First-principles data

- InGaZnO4 (amorphous, low density, 5.24 g/cm³), In atom (neighbours O at 2.11, 2.16, 2.19 and 2.29 Å; H at 1.77 Å; nearest metal Zn at 3.12 Å; 1.77 Å from the defect) at interstitial H (charge -1; as H on metal; nearest metals In at 1.8 Å, In at 2.9 Å, Zn at 3.3 Å, In at 3.4 Å and Zn at 3.5 Å): r2SCAN (remark: such values missed their lab check, which had only other elements; a learned potential made the glass; usually not the lowest form at this charge) ¹¹⁵In quadrupolar coupling constant C_Q -318 MHz, EFG asymmetry parameter η 0.77
- amorphous phase of In-Ga-Zn-O with 3:1:2 cation stoichiometry, In atom (bonded to 4 O and 1 H; to 5 O without the defect; 2.03 Å from the defect) at an O vacancy holding one H (charge +1; as H on metal; the missing O was bonded to 1 In, 1 Ga and 2 Zn; nearest metals Ga at 1.7 Å, In at 2.2 Å, Zn at 2.9 Å, Zn at 3.0 Å and Zn at 3.0 Å): LAK on r2SCAN geometries (remark: such values missed their lab check, which had only other elements; a learned potential made the glass; includes a lasting rearrangement of the glass; the sign means little, as η is near 1) ¹¹⁵In quadrupolar coupling constant C_Q 274 MHz
- amorphous phase of In-Ga-Zn-O with 2:2:1 cation stoichiometry, In atom (bonded to 6 O at 2.07 to 2.31 Å), undefected host, quenched structure no. 5: HSE06 on r2SCAN geometries (remark: such values missed their lab check, which had only other elements; a learned potential made the glass) ¹¹⁵In quadrupolar coupling constant C_Q -209 MHz
- amorphous phase of In-Ga-Zn-O with 1:3:2 cation stoichiometry, In atom (bonded to 5 O; 3.93 Å from the defect) at an O vacancy holding one H (charge -1; as H on metal; the missing O was bonded to 2 In, 1 Ga and 1 Zn; nearest metals Ga at 1.8 Å, In at 1.9 Å, Zn at 2.6 Å, In at 3.0 Å and Ga at 3.6 Å): HSE06 on r2SCAN geometries (remark: such values missed their lab check, which had only other elements; a learned potential made the glass; it may ionize in a larger cell; metals trap two of the electrons, and in HSE06 such forms are almost never as stable as charge +1) ¹¹⁵In quadrupolar coupling constant C_Q -212 MHz
- amorphous phase of In-Ga-Zn-O with 2:1:2 cation stoichiometry, In atom (bonded to 5 O and 1 H; to 5 O without the defect; 1.83 Å from the defect) at interstitial H (charge -1; as H on metal; nearest metals Zn at 1.8 Å, In at 1.8 Å, Zn at 3.0 Å, Ga at 3.0 Å and In at 3.0 Å): LAK on r2SCAN geometries (remark: such values missed their lab check, which had only other elements; a learned potential made the glass; usually not the lowest form at this charge; includes a lasting rearrangement of the glass) ¹¹⁵In quadrupolar coupling constant C_Q 212 MHz
- In2O3 (amorphous), In atom (with a share of the trapped electrons; neighbours O at 2.07, 2.13, 2.14 and 2.40 Å; nearest metal In at 2.85 Å; 2.9 Å from the defect) at interstitial H (charge -1; as a hydroxyl; nearest metals In at 2.7 Å, In at 2.8 Å, In at 2.9 Å, In at 3.0 Å and In at 3.1 Å): r2SCAN (remark: such values missed their lab check, which had only other elements; a learned potential made the glass; it may ionize in a larger cell; metals trap two of the electrons, and in HSE06 such forms are almost never as stable as charge +1) ¹¹⁵In quadrupolar coupling constant C_Q 342 MHz, EFG asymmetry parameter η 0.35
- amorphous phase of In-Ga-Zn-O with 1:1:2 cation stoichiometry, In atom (bonded to 5 O; to 6 O without the defect; 3.79 Å from the defect) at an O vacancy (charge 0; the missing O was bonded to 2 In and 1 Ga; nearest metals In at 2.0 Å, In at 2.4 Å, Ga at 2.6 Å, Zn at 3.1 Å and In at 3.8 Å): r2SCAN (remark: such values missed their lab check, which had only other elements; a learned potential made the glass) ¹¹⁵In quadrupolar coupling constant C_Q -138 MHz, EFG asymmetry parameter η 0.54
- amorphous phase of In-Ga-Zn-O with 5:1:6 cation stoichiometry, In atom (bonded to 6 O; 2.71 Å from the defect) at an O vacancy holding one H (charge +1; as H on metal; the missing O was bonded to 2 In and 2 Zn; nearest metals Zn at 2.2 Å, In at 2.2 Å, Zn at 2.6 Å, Zn at 2.6 Å and In at 2.7 Å): LAK on r2SCAN geometries (remark: such values missed their lab check, which had only other elements; a learned potential made the glass; the sign means little, as η is near 1) ¹¹⁵In quadrupolar coupling constant C_Q 274 MHz
- a-InZnO (In:Zn = 1:5), In atom (bonded to 5 O; to 6 O without the defect; 3.20 Å from the defect) at interstitial H (charge -1; as H on metal; nearest metals Zn at 1.7 Å, Zn at 1.9 Å, In at 2.5 Å, Zn at 2.6 Å and Zn at 2.7 Å): LAK on r2SCAN geometries (remark: such values missed their lab check, which had only other elements; a learned potential made the glass; usually not the lowest form at this charge) ¹¹⁵In quadrupolar coupling constant C_Q 134 MHz
- amorphous In-Ga-Zn oxide (In:Ga:Zn = 4:1:1), In atom (bonded to 5 O at 2.04 to 2.36 Å), defect-free, quenched sample 3: LAK on r2SCAN geometries (remark: such values missed their lab check, which had only other elements; a learned potential made the glass) ¹¹⁵In quadrupolar coupling constant C_Q -288 MHz
- amorphous phase of In-Ga-Zn-O with 10:1:1 cation stoichiometry, In atom (bonded to 6 O; 3.84 Å from the defect) at an O vacancy holding one H (charge -1; as H on metal; the missing O was bonded to 4 In; nearest metals In at 2.2 Å, In at 2.2 Å, In at 2.2 Å, In at 2.3 Å and In at 3.6 Å): r2SCAN (remark: such values missed their lab check, which had only other elements; a learned potential made the glass; it may ionize in a larger cell; metals trap two of the electrons, and in HSE06 such forms are almost never as stable as charge +1) ¹¹⁵In quadrupolar coupling constant C_Q 157 MHz, EFG asymmetry parameter η 0.68
- amorphous phase of In-Ga-Zn-O with 5:1:3 cation stoichiometry, In atom (with a share of the trapped electrons; neighbours O at 2.12, 2.33 and 2.40 Å; H at 2.43 Å; nearest metal In at 2.84 Å; 1.89 Å from the defect) at an O vacancy holding one H (charge -1; as H on metal; the missing O was bonded to 3 In and 1 Zn; nearest metals In at 1.9 Å, Zn at 2.3 Å, In at 2.3 Å, In at 2.5 Å and In at 3.7 Å): HSE06 on r2SCAN geometries (remark: such values missed their lab check, which had only other elements; a learned potential made the glass; it may ionize in a larger cell; metals trap two of the electrons, and in HSE06 such forms are almost never as stable as charge +1) ¹¹⁵In quadrupolar coupling constant C_Q -439 MHz, EFG asymmetry parameter η 0.55
- a-InGaO (In:Ga = 2:1), In atom (bonded to 5 O; to 6 O without the defect; 3.17 Å from the defect) at interstitial H (charge -1; as a hydroxyl; nearest metals In at 2.5 Å, Ga at 2.5 Å, In at 2.6 Å, In at 2.6 Å and In at 2.9 Å): r2SCAN (remark: such values missed their lab check, which had only other elements; a learned potential made the glass; it may ionize in a larger cell; metals trap two of the electrons, and in HSE06 such forms are almost never as stable as charge +1; includes a lasting rearrangement of the glass) ¹¹⁵In quadrupolar coupling constant C_Q 196 MHz, EFG asymmetry parameter η 0.38
- amorphous phase of In-Ga-Zn-O with 3:1:1 cation stoichiometry, In atom (bonded to 5 O; 3.78 Å from the defect) at an O vacancy holding two H (charge +2; as one H on metal and a hydroxyl; the missing O was bonded to 1 In and 3 Zn; nearest metals In at 2.0 Å, Zn at 2.1 Å, Zn at 2.3 Å, Zn at 2.8 Å and Zn at 3.1 Å): HSE06 on r2SCAN geometries (remark: such values missed their lab check, which had only other elements; a learned potential made the glass) ¹¹⁵In quadrupolar coupling constant C_Q 165 MHz
- amorphous In-Ga oxide (In:Ga = 3:1), In atom (bonded to 6 O; 2.88 Å from the defect) at interstitial H (charge -1; as a hydroxyl; nearest metals In at 2.7 Å, In at 2.7 Å, In at 2.7 Å, In at 2.8 Å and In at 2.9 Å): r2SCAN (remark: such values missed their lab check, which had only other elements; a learned potential made the glass; it may ionize in a larger cell; metals trap two of the electrons, and in HSE06 such forms are almost never as stable as charge +1) ¹¹⁵In quadrupolar coupling constant C_Q 155 MHz, EFG asymmetry parameter η 0.85
- amorphous phase of In-Ga-Zn-O with 2:1:1 cation stoichiometry, In atom (bonded to 7 O; 3.64 Å from the defect) at an O vacancy holding two H (charge 0; as two H on metals; the missing O was bonded to 3 In and 1 Zn; nearest metals In at 2.0 Å, In at 2.2 Å, In at 2.3 Å, Zn at 3.1 Å and Ga at 3.6 Å): LAK on r2SCAN geometries (remark: such values missed their lab check, which had only other elements; a learned potential made the glass) ¹¹⁵In quadrupolar coupling constant C_Q -100 MHz
- a-InZnO (In:Zn = 1:1), In atom (bonded to 6 O; to 5 O without the defect; 2.80 Å from the defect) at interstitial H (charge -1; as a hydroxyl; nearest metals Zn at 2.7 Å, In at 2.7 Å, In at 2.8 Å, Zn at 2.8 Å and In at 3.0 Å): HSE06 on r2SCAN geometries (remark: such values missed their lab check, which had only other elements; a learned potential made the glass; it may ionize in a larger cell; metals trap two of the electrons, and in HSE06 such forms are almost never as stable as charge +1; includes a lasting rearrangement of the glass) ¹¹⁵In quadrupolar coupling constant C_Q 242 MHz